baddeleyite-type hafnia, Sc$_{Hf}$–Cu$_{i}$ center, total spin moment of 1 μB in the +1 charge state and 0 μB in the 0 charge state; HISS (remark: such values missed their lab check); emission linewidth at 0 K for electron capture by the +1 charge state: 0.47 eV
rutile germania (P4$_{2}$/mnm), point defect Zn$_{Ge}$, charge 0, spin 1, about Cs symmetry, nucleus: O with 2 Ge at 1.95 to 1.97 Å and 1 Zn at 2.09 Å, with the most spin; DD-PBE0 on HSE06 geometries; a$_{iso}$(¹⁷O): -28.2 MHz; anisotropic part b of the ¹⁷O hyperfine interaction (A∥ = a$_{iso}$ + 2b): -62.3 MHz; ¹⁷O quadrupolar coupling constant C$_{Q}$: -11.9 MHz; atomic spin population (Voronoi partitioning): 0.855 electrons
ZrO$_{2}$ (Pca2₁), (101) film at +3% in-plane biaxial strain, single-domain switching via the tetragonal structure; r²SCAN+rVV10 (remark: the tetragonal structure is distorted); average relative displacement of anions and cations on polarization reversal: 0.477 Å; Z* of an anion averaged over its travel: -1.92 e
(2×1)-reconstructed Ge(100) surface with each dimer capped by one SH and one H and all SH on the same side of the row, gain peak (mostly the S-H stretch of weakly hydrogen-bonded SH bonded to Ge) in the infrared difference spectrum (after less before, reacting groups only, field normal to the surface, 20 cm-1 line width) of the step S-H* + SiMe3(NMe2) → S-SiMe3* + HNMe2, supercell cross-section 1.3 nm²; r²SCAN+rVV10 (remark: the product may have lower forms); harmonic vibrational wavenumber ν̃: 2531 cm-1
zinc-blende ZnS (F$\bar{4}$3m), point defect W$_{Zn}$; DFT-HSE06 (remark: spin-orbit coupling matters here, and is left out; less sure for a partly filled d or f shell; the host's gap may be too narrow); (2+/1+) double donor level above the valence band: 1.51 eV; (2+/1+) double donor level below the conduction band: 1.86 eV; (1+/0) donor level above the valence band: 2.41 eV; (1+/0) donor level below the conduction band: 0.97 eV; (0/1-) acceptor level above the valence band: 3.26 eV; (0/1-) acceptor level below the conduction band: 0.12 eV
HZO (HfZrO$_{4}$) (P$\bar{1}$), point defect As$_{O}$, at the 2i position of the ordered alloy, a site surrounded by 1 Hf, 2 Zr and 1 O atoms at 2.20 Å on average; r²SCAN with HSE06 band edges (remark: a further charge may be stable; this method missed its lab check); highest thermodynamically stable charge state: 7 e
cubic copper (Cu) (Fm$\bar{3}$m), Ir_Cu-H_i pair, 108-site supercell, pair separation 3.20 Å, 3 common host neighbors, H coordinated by 6 Cu; PBEsol on rescaled r²SCAN geometries (remark: not checked against measurements); E$_{b}$ (positive if bound): -0.062 eV
the reaction AlH3(N(CH3)3)* → AlH3* + N(CH3)3* on Rh(111) precovered with 2.5 Me-amd per nm², 1.57 nm² cell, Me-amd: N,N'-dimethylacetamidinate; optB88-vdW//rev-vdW-DF2 (remark: the same calculation in rev-vdW-DF2 missed its lab check on clean surfaces' barriers; no saddle, and the path may rise further); apparent activation energy along the proposed path, relative to the reactant in the gas phase: -1.97 eV
polar orthorhombic Pca21 phase of HfO$_{2}$ in which lanthanum replaces 12.5% of the cations, filling consecutive cation planes normal to c one at a time, and 3.12% of the oxygen atoms are removed for charge balance, Hf$_{28}$La$_{4}$O$_{62}$ supercell, cell shape and volume relaxed to zero stress; r²SCAN+rVV10 (remark: the polar phase is strongly distorted); mean Born dynamical charge of La: 4.20 e; mean Born dynamical charge of Hf: 5.16 e; mean Born dynamical charge of O: -2.60 e
AlH(CH$_{3}$)$_{2}$* → AlH(CH$_{3}$)* + CH$_{3}$* on Al$_{3}$Ta(110) with Al termination and a CH$_{3}$O precoverage of 8.6 per nm², cell cross-section 1.4 nm^2; harmonic transition-state theory on RPBE//rev-vdW-DF2 (remark: the surface itself rearranges; the layer rearranges into a lower form than its reference; an adsorbed state may be short-lived; the layer rearranges into a higher form than its reference, and a lower one may exist; the layer has a lower arrangement that the search missed; only an estimate, as no saddle converged); log10 of the reverse rate coefficient in s⁻¹ per surface site at 300 °C, for unit coverages of the reacting species: 2.2
otherwise H-covered Si(001)-2×1, band of the Si-Cl stretch of Cl bonded to Si (one mode per cell) at the reacting site before the step Cl* + H* → HCl(g) (with both atoms from the first of two neighbouring top atoms that aren't dimerised (SiH-Cl and GeH-H); each site atom also has an outer H), 2.4 nm² cell; DFT-PBEsol; harmonic vibrational wavenumber ν̃: 521 cm-1
interstitial H near the interfaces of the HfO$_{2}$/SiO$_{2}$/Si(110) structure, 0.6 Å into Si, measured from interface 1, the upper (110) Si face in contact with SiO$_{2}$, 1 Si bonds (q = +1), 1 Si bonds (q = -1); TASK (remark: one site in one model; one charge is only metastable; the same calculation in HSE06 missed its lab check); Fermi energy relative to the Si VBM at which charge states +1 and 0 are equally stable: 1.05 eV
bare AlN(10$\bar{1}$0) surface, ordered monolayer of the carboxylic acid C5H10O2 (R-COOH → RCOO* + H*, R = butyl, H* on a surface anion), 3.24 molecules per square nanometre, with 1 in the computational cell; optB88-vdW on rev-vdW-DF2 geometries (remark: not checked against measurements); average reaction energy per adsorbate (uncoated surface and gas as reference, negative = favourable): -5.06 eV
reaction HI* → H* + I* on Ru/Si-terminated CsCl-type RuSi(110) precovered with 5.1 I per nm², cell cross-section 0.97 nm^2; rev-vdW-DF2; breaking I-H bond distance at the TS: 1.85 Å; magnitude of the imaginary frequency at the transition state in the rigid-slab approximation: 414 cm-1; net adsorbate charge at the transition state from Bader analysis: -0.04 e; zero-point energy correction to the forward activation energy: -0.08 eV
cubic Mg$_{3}$CdTe$_{4}$ (P$\bar{4}$3m), point defect N$_{i}$, ordered alloy, under the most favorable growth conditions for the defect, Δμ_N = -1.03 eV relative to the elemental phase; r²SCAN+rVV10 with HSE06 band edges (remark: a lower state may be missing; not checked against measurements); ΔE$_{f}$(q = +3) with the Fermi energy at the VBM: 3.67 eV; ΔE$_{f}$(q = +2) with the Fermi energy at the VBM: 3.10 eV; ΔE$_{f}$(q = +1) with the Fermi energy at the VBM: 3.10 eV; ΔE$_{f}$(q = 0) with the Fermi energy at the VBM: 3.84 eV; ΔE$_{f}$(q = -1) with the Fermi energy at the VBM: 5.13 eV; ΔE$_{f}$(q = -2) with the Fermi energy at the VBM: 7.84 eV
V_O in amorphous In-Al-Zn-O (In:Al:Zn = 3:1:2 at. ratio), O-site coordination 1 In + 1 Al + 2 Zn, mean of 3 sites; DFT-HSE06 (remark: a learned potential made the glass; probably too shallow; leaves out levels buried in the valence band; some of its traps are shallow in r2SCAN, and may ionise in a larger cell); occupied defect Kohn–Sham eigenvalue relative to the CBM, charge 0: -1.26 eV
TaCl$_{2}$F$_{3}$···HCl precursor complex on the gas-phase protolysis pathway to TaCl$_{3}$F$_{2}$ + HF, singlet state; r²SCAN-D4//ωB97X-D3(BJ) (remark: not checked against measurements); enthalpy relative to the separated reactants at 298 K: -21.6 kJ/mol
a-InGaZnO (In:Ga:Zn = 1:4:1), O atom (bonded to 1 In and 2 Ga at 1.84 to 2.17 Å), pristine structure from quench run 5; r²SCAN with semicore states (remark: such values missed their lab check; a learned potential made the glass); C_Q(¹⁷O): 6.23 MHz
free-standing 2H-WSe$_{2}$ monolayer with Sc at the Se site; dielectric-dependent range-separated hybrid r²SCAN (remark: such values missed their lab check); (1+/0) donor level above the valence band: 0.66 eV; (1+/0) donor level below the conduction band: 1.92 eV; vacuum-aligned ε(+1/0): -5.11 eV; (0/1-) acceptor level above the valence band: 1.75 eV; (0/1-) acceptor level below the conduction band: 0.83 eV; vacuum-aligned ε(0/-1): -4.02 eV
ZnO(0001) (wurtzite, hydroxylated, bridging OH 5.6/nm²), band of the O-H stretch of OH bonded to Zn (one mode per cell) at the reacting site after the step O-H* + HfCl4 → O-HfCl3* + HCl, supercell cross-section 1.1 nm²; rev-vdW-DF2 (remark: such values missed their lab check in r2SCAN+rVV10; the slab has an unscreened polarization field; the product may have lower forms); harmonic vibrational wavenumber ν̃: 3681 cm-1
β-Si$_{3}$N$_{4}$(0001) with surface densities of 6.0 nm⁻² for NH$_{2}$ and 6.0 nm⁻² for NH, band of the antisymmetric Si-N stretch of NH bonded to two Si (2 modes per cell) at the reacting site before the step N-H* + MoF6 → N-MoF5* + HF, supercell cross-section 1.5 nm²; r²SCAN+rVV10 (remark: not checked against measurements; other bonds also changed, which the equation doesn't show; less sure, as it couples to atoms that were held); IR intensity per cell with the field normal to the surface: 6.4 km/mol
HfSi2 (Cmcm); RPBE on rescaled r²SCAN geometries (remark: not checked against measurements); area-normalized bulk ballistic conductance G$_{bal}$/A along [001] at 300 K: 0.429 ×10¹⁵ S/m²
GaN(0001) with 0.75 ML OH and 0.25 ML H$_{2}$O on the top-layer Ga atoms, band of the torsion of OH bonded to Ga (mixed with the Ga-O stretch of OH2 bonded to Ga; the 3rd highest in wavenumber of 4 such; one mode per cell), supercell cross-section 1.0 nm²; rev-vdW-DF2 (remark: the slab has an unscreened polarization field); harmonic vibrational wavenumber ν̃: 445 cm-1
gaseous MnEt(CO)4⁺, doublet, cation of: tetracarbonyl(ethyl)manganese; PBE0-D3(BJ)//ωB97X-D3(BJ); ΔE$_{elec}$ (quartet − doublet): 0.70 eV
O-deficient, Y-doped monoclinic Hf$_{0.25}$Zr$_{0.75}$O$_{2}$ (P21/c), 6.25% of cation sites holding Y and 1.56% of O sites empty for charge neutrality, zero pressure, one Zr$_{23}$Hf$_{7}$Y$_{2}$O$_{63}$ SQS; r²SCAN+rVV10; effective number of nearest neighbors of O: 3.4; average bond length l$_{av}$ of O: 2.141 Å
hydrolysis of the Ge–Si bond in the SiGe cluster model Ge(SiH$_{3}$)(OH)$_{2}$-SiH$_{3}$ by H2O in aqueous solution, direct path (no adduct), 1 extra explicit water, pure water; ωB97M-V/C-PCM//B3LYP-D4 (remark: this method missed its lab check; ωB97M-V's barriers for Ge and SiGe are far above those from measured etch rates); Δ‡G at 25 °C (greatest increase from the reactants or any preceding local minimum): 167.6 kJ/mol; common logarithm of the transition-state theory (TST) rate per bond per second in pure water at 25 °C: -16.6
aqueous [Ge(C2H4O2)(OH)(H2O)]⁺, distorted trigonal pyramidal, singlet, ligand bound by 1 carboxyl O, protonated at carboxyl O; ligand, in any protonation state: acetate; ωB97M-V/SMD//B3LYP-D4 with no outer waters; WBI of the Ge–O bond to the ligand's carboxyl group: 0.47; Wiberg index W_Ge–OH: 0.74; Wiberg bond index (WBI) of the Ge–water bond: 0.44
first transition state in the aqueous cleavage of the Si-H bond of SiH2(GeH3)-H (a cluster model of SiGe) by HF2⁻ with NH4⁺, 3 further explicit waters, etchant at 1 mol/L, its parts already together, associative path; at this point: Si-F forms and 2 H transfers; ωB97M-V/SMD//B3LYP-D4; WBI of the Si–H bond to the leaving group: 0.93; charge of the central Si in Knizia's intrinsic atomic orbital scheme: 0.59 e; IAO partial charge of the leaving hydrogen atom: -0.16 e; Wiberg bond order of the Si–F bond being formed: 0.18
cubic calcium fluoride (CaF$_{2}$) (Fm$\bar{3}$m), point defect Nb$_{Ca}$; DFT-HSE06; highest thermodynamically stable charge state: 3 e; lower end of the stable charge-state range: -1 e
gaseous W(CO)4(py), name: tetracarbonyl(pyridine)tungsten; ωB97X-D3(BJ); shortest centre–ligand W–C bond distance: 1.935 Å; maximum W–C distance (central atom to ligand): 2.039 Å; W-N internuclear distance: 2.277 Å; narrowest C–W–C angle: 86 °; widest angle at tungsten between two W–C bonds: 169 °; minimum C-W-N angle: 95 °
hexagonal La2O3 (P-3m1), Ca on La's site, with the pure elements as reservoirs; rev-vdW-DF2 with HSE06 band edges (remark: not checked against measurements); midgap formation energy: 1.67 eV; ground-state defect charge for E$_{F}$ − E$_{V}$ = E$_{g}$/2: -1 e
amorphous InGaZnO$_{4}$ with 6.9 OH/nm², band of the rock of CH3 bonded to C (mixed with the C-C stretch of CH3 bonded to C; the highest in wavenumber of 3 such; one mode per cell) at the reacting site before the step O-SiH2(NHtBu)* + H2O → O-SiH2(OH)* + tBuNH2 (earlier: SiH2(NHtBu)2 binds at O-H and loses NHtBu as tBuNH2), supercell cross-section 1.2 nm²; DFT-PBEsol (remark: not checked against measurements; one small patch, and a learned potential made the glass); IR intensity per cell with the field normal to the surface: 0.1 km/mol